DFT results

Q: What does HSE give for F on O's site next to a vacancy of In in bixbyite In2O3 [Ia-3] (charge -1, spin 1/2, on the In site with 6 O at a mean 2.19 Å, about C1 symmetry, nucleus: In with 6 O at 2.11 to 2.27 Å, 2.27 Å from the atom with the most spin) (remark: this charge is never the stable one; the isotropic part lacks core polarization)?
A: The principal ¹¹⁵In hyperfine value (smallest in size) is -57.1 MHz, the principal ¹¹⁵In hyperfine value (middle in size) is -59.3 MHz and the principal ¹¹⁵In hyperfine value (largest in size) is -65.4 MHz.

Task: estimate the HSE result for a V_Zn center in IGZO (InGaZnO₄) [P2/m] (Ga and Zn ordered in rows, charge +1, spin 1/2, about C1 symmetry, nucleus: In with 6 O at 2.15 to 2.23 Å, 4.69 Å from the atom with the most spin) (remark: the state is in doubt; the isotropic part lacks core polarization).
Answer: principal ¹¹⁵In hyperfine value (smallest in size) -6.85 MHz, principal ¹¹⁵In hyperfine value (middle in size) -7.29 MHz and principal ¹¹⁵In hyperfine value (largest in size) -7.64 MHz

Q: What does HSE give for a Pᵢ center in indium phosphide (InP) (charge 0, spin 1/2, about Cs symmetry, nucleus: In with 5 P at 2.53 to 2.93 Å, 2.93 Å from the atom with the most spin, mean of 2 alike) (remark: the isotropic part lacks core polarization)?
A: The principal ¹¹⁵In hyperfine value (smallest in size) is -26.0 MHz, the principal ¹¹⁵In hyperfine value (middle in size) is -36.8 MHz and the principal ¹¹⁵In hyperfine value (largest in size) is -49.2 MHz.